TiVRe10N6 (P3m1), species: N2, start: crystal / DFT-r2SCAN (remark: the crystal is unstable) / energy to give off N2: -1.10 eV per molecule